First-principles data

monoclinic Zn<sub>5</sub>NiO<sub>6</sub> in C2/m by AK13 → electron effective mass 0.27 electron masses
monoclinic Cs<sub>3</sub>LaY<sub>2</sub>S<sub>6</sub> in Cm by GGA-PBEsol (remark: doubtful) → electron effective mass 0.58 electron masses
rhombohedral MgCdHg<sub>3</sub>S<sub>5</sub> in R3m by r²SCAN → electron effective mass 0.08 electron masses
hexagonal Ba<sub>5</sub>SrB<sub>2</sub>P<sub>2</sub>O<sub>6</sub> in P-6m2 by r²SCAN+D3(BJ) → electron effective mass 0.93 electron masses